First-principles data

[HSE06] Mn2FeAl intermetallic in P4/mmm, No. 123 (remark: doubtful: it relaxed to a cell whose proportions differ from the given one's by over 8%): net magnetic moment = 2.67 μB/atom